{"formula": "amorphous InGaZnO4 of low density (5.24 g/cm³)", "case": "In atom (neighbours O at 2.06, 2.13, 2.17, 2.18, 2.28 and 2.42 Å; nearest metal In at 3.28 Å; 4.45 Å from the defect) at an O vacancy (charge +1; the missing O was bonded to 2 In and 2 Zn; nearest metals In at 1.8 Å, In at 2.1 Å, Zn at 2.2 Å, Zn at 2.3 Å and Ga at 3.4 Å)", "xc": "HSE06 on r2SCAN geometries", "remark": "not checked against measurements; a learned potential made the glass; this method's Ga and In couplings were 30 to 70% too small in two measured radicals; the isotropic part lacks core polarization; this form is never the stable one in HSE06", "A_iso(¹¹⁵In) [MHz]": 50.8, "principal value of A(¹¹⁵In) with the smallest magnitude [MHz]": 48.2, "¹¹⁵In A-tensor principal value (middle by absolute value) [MHz]": 48.6, "largest-magnitude principal value of the ¹¹⁵In hyperfine tensor [MHz]": 55.7}